Computed values

(110) ordered Hg0.5Zn0.5Te surface [I-42d], thickness t = 13.4 Å
functional: MS-B86bl
ionization potential: 4.9 eV

SbSeCl [R-3m], free-standing 2D crystal, 5 ML
functional: PBEsol+D3(BJ)
remark: doubtful
ionization potential: 6.4 eV

(110) PbZrF6 surface [Cmme], thickness t = 15.6 Å
functional: vdW-DF-C09
ionization potential: 8.4 eV

(100) YFeF6 surface [C2/m], thickness t = 10.5 Å
functional: HISS
ionization potential: 11.6 eV

Ge6SnSe8, neutral vacant Ge site (Va_Ge) in a sheet, supercell size: 30 atoms
functional: PBEsol
ionization potential: 5.3 eV

Ag2GeSiS4 [Pmn21], (010) surface, 12.8 Å film
functional: r2SCAN
ionization potential: 5.6 eV

BiAs3S6 [P21/m], free-standing 2D crystal, 1-layer
functional: HSE12
ionization potential: 5.8 eV

HgZnSeTe [P3m1], (11-20) surface, 4.3 Å film
functional: r2SCAN
ionization potential: 5.8 eV